Computed values

| compound | system | theory | remark | seg. energy w.r.t. film centre (negative = favourable) [eV per N] |
|---|---|---|---|---|
| a free-standing (111) film of 6 cation layers cut from polar orthorhombic (Pca21) Hf0.5Zr0.5O2 | polar axis c, Hf and Zr in alternate planes, with 1 × (OH⁻ added on the positive face and H⁺ added on the negative face), doped with 2 N for O and 1 O vacancy per 45 Å² cell, dopants in the outermost cation layer at the polarization's positive face | r2SCAN on r2SCAN+rVV10 geometries | the same calculation in r2SCAN+rVV10 missed its lab check; includes a lasting rearrangement of the host | -1.024 |